Calculated properties

We ran r2SCAN meta-GGA on InNbO4 in Pnc2 (+2.4% biaxial strain in the (001) plane) and found that its longest distance from O to its first shell of neighbours is 2.200 Å and its strain normal to the (001) plane is -2.378 %.

When beta-Al2TiO5 (-0.75% (100) biaxial strain) is calculated with r2SCAN meta-GGA, the longest distance from O to its first shell of neighbours is 2.126 Å and the strain normal to the (100) plane is 0.636 %.

We ran HSE06 hybrid DFT on Ca4Bi6O13 in Amm2 (under an applied pressure of 5 GPa) and found that its longest distance from O to its first shell of neighbours is 2.449 Å and its change in volume is -6.674 %.

We ran r2SCAN+rVV10 on MoO3-II (-1.5% [001] uniaxial strain) and found that its longest distance from O to its first shell of neighbours is 1.940 Å and its mean transverse strain is 0.172 %.

When KNa2POS3 in Cm (+3% (001) biaxial strain) is calculated with r2SCAN meta-GGA, the longest distance from O to its first shell of neighbours is 1.532 Å and the strain normal to the (001) plane is -5.923 %.

We ran r2SCAN meta-GGA on Ba2Bi2O2S3 in C2/m (-1.5% (100) biaxial strain) and found that its longest distance from O to its first shell of neighbours is 2.064 Å and its strain normal to the (100) plane is 1.077 %.

When BiGaO3 in Cm (under an applied pressure of 6 GPa) is calculated with r2SCAN meta-GGA, the longest distance from O to its first shell of neighbours is 1.946 Å and the change in volume is -5.952 %.

When Sr2CuO3 in Immm (+1.2% biaxial strain in the (001) plane) is calculated with r2SCAN meta-GGA, the longest distance from O to its first shell of neighbours is 1.988 Å and the strain normal to the (001) plane is -0.734 %.

When GaO in Imm2 (+1% [010] uniaxial strain) is calculated with r2SCAN meta-GGA, the longest distance from O to its first shell of neighbours is 1.897 Å and the mean transverse strain is -0.190 %.

We ran HSE06 hybrid DFT on Mg2Sc2MoWO8 in C2/m (-0.75% [010] uniaxial strain) (remark: not the ground state) and found that its longest distance from O to its first shell of neighbours is 2.138 Å and its mean transverse strain is 0.251 %.

When monoclinic ZrO2 (under an applied pressure of 15 GPa) is calculated with r2SCAN meta-GGA, the longest distance from O to its first shell of neighbours is 2.221 Å and the change in volume is -9.173 %.

When SrCuO2 in Cmcm (-2% biaxial strain in the (010) plane) is calculated with r2SCAN meta-GGA, the longest distance from O to its first shell of neighbours is 1.929 Å and the strain normal to the (010) plane is 1.353 %.

We ran r2SCAN meta-GGA on Ta6O in C2/m (under an applied pressure of 10 GPa) and found that its longest distance from O to its first shell of neighbours is 2.228 Å and its change in volume is -3.956 %.

We ran r2SCAN meta-GGA on CaAl2O4 in P21/m (+1.2% [100] uniaxial strain) and found that its longest distance from O to its first shell of neighbours is 2.008 Å and its mean transverse strain is -0.199 %.

We ran r2SCAN meta-GGA on W3S8O in Cmmm (under an applied pressure of 4 GPa) and found that its longest distance from O to its first shell of neighbours is 2.184 Å and its change in volume is -4.369 %.

We ran r2SCAN meta-GGA on monoclinic Ba2BiSbO6 (+3% [100] uniaxial strain) and found that its longest distance from O to its first shell of neighbours is 2.015 Å and its mean transverse strain is -0.826 %.

We ran r2SCAN meta-GGA on CaGeO3 perovskite in Pnma (+1% [001] uniaxial strain) and found that its longest distance from O to its first shell of neighbours is 1.913 Å and its mean transverse strain is -0.270 %.

When Sr2MnO3 in Immm is calculated with r2SCAN meta-GGA, the longest distance from O to its first shell of neighbours is 1.958 Å.

We ran r2SCAN meta-GGA on Nb2O5 in C2/m and found that its longest distance from O to its first shell of neighbours is 1.908 Å.

We ran r2SCAN+D3(BJ) on Nb2O2IBr3 in P1 and found that its longest distance from O to its first shell of neighbours is 2.065 Å.

We ran r2SCAN meta-GGA on CdZn3W4O16 in P2 (+2% (100) biaxial strain) (remark: doubtful: two programs disagree under PBEsol) and found that its longest distance from O to its first shell of neighbours is 2.212 Å.

We ran r2SCAN meta-GGA on HfZrGe2O8 in Cm (under an applied pressure of 15 GPa) and found that its longest distance from O to its first shell of neighbours is 2.142 Å and its change in volume is -6.618 %.

When beta-SeO2 (+1.6% (001) biaxial strain) is calculated with r2SCAN+D3(BJ), the longest distance from O to its first shell of neighbours is 1.816 Å.

We ran HSE06 hybrid DFT on In2Ti2O7 in C2/m (-3% (001) biaxial strain) and found that its longest distance from O to its first shell of neighbours is 1.885 Å and its strain normal to the (001) plane is 3.352 %.